* zinc-blende ZnS [F-43m]: DFT (r2SCAN) energy relative to the P63mc (form 1) phase -0.53 meV atom⁻¹
* 2H-SiC [P63mc], initial structure: wurtzite: DFT (PBE) energy relative to the P63mc (form 1) phase 3.43 meV atom⁻¹